First-principles data

We ran rev-vdW-DF2 on an ordered monolayer of the thiol C8H18S (R-SH → RS* + ½ H2, R = octyl) on bare Cu(111) (3.64 molecules per nm², 1 per cell) (remark: not checked against measurements; without the metal adatoms that real thiolates bind) and found that its grafting energy per molecule from the vapour onto the ungrafted surface (favourable when negative) is -1.74 eV and its SAM formation energy per area vs the unfunctionalized surface and gas-phase precursor (favorable when negative) is -6.3 eV/nm².